Calculated properties

Compound & Space group & System & Method & Remark & Result & observed \\
\hline
HfSe₆Zr & Pm & nanosheet, 2 monolayers & PBE+D3(BJ) & doubtful & density of states within about 0.2 eV of the Fermi level 0.142 states/eV per atom & - \\
Pb₂SSe₂Sn & P3m1 & (112̄0)-oriented surface, 6.5 Å thick film & DFT-LDA & - & ionization potential 4.8 eV & - \\
CoCuSi₂ & Pmn2₁ & (010)-oriented surface, 5.2 Å thick film & DFT (PBEsol) & - & density of states within about 0.2 eV of the Fermi level 0.796 states/eV per atom & - \\
MgSnS2 & P4/mmm & (110) surface, 5.6 Å film & DFT-LDA & doubtful: it includes the strain energy of another functional's geometry & surface energy 0.4 J/m² & - \\
BaLi₄P₂ & I4₁/amd & (110)-oriented surface, 6.6 Å thick film & vdW-DF-cx & - & calculated smallest direct gap 1.174 eV & - \\
antimony(III) selenide & Pnma & nanosheet, 2 monolayers & PBE+D3(BJ) & - & mean distance to the nearest neighbour 2.676 Å; height between the outermost atoms 11.23 Å; mean spacing of the layers 5.963 Å & - \\
CdI2-type germanium(II) iodide & - & nanosheet, 2 monolayers & rev-vdW-DF2 & - & cleavage energy 0.2 J/m² & - \\
Sc2GaAlN4 & P3m1 & (11-20) surface, 6.6 Å film & DFT (PBE) & doubtful: it includes the strain energy of another functional's geometry & surface energy 1.5 J/m² & - \\
F₁₂GeK₄Pt & P3̄m1 & neutral vacancy on the K sublattice (V_K) (site 2 of 2), 36-atom host supercell & DFT (PBEsol) & - & net spin moment of the cell 1 μB; largest spin moment on one atom 0.276 μB & - \\
rutile ruthenium oxide & - & O-site Cl (Cl_O), with 6.25% chlorine & DFT (PBEsol) & - & lattice constant a 4.535 Å; lattice constant c 3.118 Å; mean distance from the doped site to its 3 nearest neighbours 2.201 Å; change in volume per atom 3.851 % & - \\
rutile tin(IV) oxide & - & (001)-oriented surface, 8.0 Å thick film & PBE+D3(BJ) & - & ionization potential 6.3 eV & SnO2 (P42/mnm): ionisation energy = 7.9 eV \\
Janus SSeSn & - & nanosheet, 4 monolayers & PBE+D3(BJ) & - & hole mass (harmonic mean over directions) 0.427 m_e & - \\
GeSi₇ & R3 & - & DFT-LDA & - & volume 18 Å³ per atom & - \\
PbSnO2 & P4mm & - & rev-vdW-DF2 & - & calculated smallest direct gap 1.889 eV & - \\
MgHgSi2S6 & R3 & - & WC & - & hole mass (harmonic mean over directions) 0.629 m_e & - \\
B₄GeLi & Pmmm & neutral vacancy on the B sublattice (V_B) (site 2 of 2), 24-atom host supercell & AM05 & - & density of states within about 0.4 eV of the Fermi level 0.220 states/eV per atom & - \\
Al₆NbTa & C2/m & - & DFT (PBEsol) & - & energy of formation -0.4 eV per atom & - \\
In2SiGeO7 & Cm & - & DFT (PBEsol) & doubtful & hole mass (harmonic mean over directions) 2.314 m_e & - \\
Ga2S3 & R-3 & (11-20) surface, 6.2 Å film & DFT (PBE) & doubtful: the cells may differ in a second way, such as a distortion that only some of them made, so their differences needn't come from the stated change & ionization potential 6.4 eV & - \\
ilmenite-type MgSnO3 & R-3 & (11-20) surface, 7.9 Å film & DFT (PBE) & - & calculated band gap 1.3 eV & MgSnO3 (phase not stated): optical gap = 3.38 eV (film, direct allowed, spray-deposited from 1:1 Mg:Sn solution, annealed at 500 C, Tauc plot) \\
NiCu2 & Immm & (010) surface, 7.0 Å film & r2SCAN meta-GGA & - & density of states within about 0.2 eV of the Fermi level 0.787 states/eV per atom & - \\
Mg5ZnO6 & P31m & neutral Mg vacancy (site 1 of 2), 36-atom cell & r2SCAN meta-GGA & - & mean outward shift of the defect site's first shell of neighbours 0.218 Å; largest shift of a host atom 0.263 Å & - \\
Ba₂HfS₆Zr & P4/mmm & - & DFT (PBE) & - & volume 25 Å³ per atom & - \\
sodium tetrathiophosphate & - & (001)-oriented film, thickness t ≈ 14 Å (ordered-cell indices), Se substitution at the outermost S sites & HSE06@PBE & - & ionization potential 6.4 eV & - \\
Fe₂NiPt & Pmmm & - & DFT (PBEsol) & - & energy of formation -0.1 eV per atom & - \\
periclase (magnesium monoxide) & - & (110)-oriented surface, 17.9 Å thick film & PBE0@PBE & - & calculated smallest direct gap 4.472 eV & bulk MgO (rock-salt, Fm-3m): band gap = 8.0 eV (approximate value) \\
LiNaO₆Ta₂ & R3 & - & HSE06 hybrid DFT & - & calculated band gap 4.4 eV & - \\
A15 Nb3Ge & Pm-3n & neutral Ge vacancy, 32-atom cell & r2SCAN meta-GGA & - & mean outward shift of the defect site's first shell of neighbours 0.024 Å; largest shift of a host atom 0.026 Å & - \\
Se₄SnV & P2/m & nanosheet, thickness 1 layer & PBE+D3(BJ) & - & cleavage energy 0.5 J/m² & - \\
Al2PSb & R3m & (11-20) surface, 8.2 Å film & HSE06@PBE & - & ionization potential 5.4 eV & - \\
YInGa4Sc2N8 & I-4m2 & - & DFT (PBE) & doubtful: it includes the strain energy of another functional's geometry & energy of formation -0.7 eV per atom & - \\
Cl₆Rb₂ScTl & Fm3̄m & - & DFT-LDA & - & calculated band gap 3.0 eV & - \\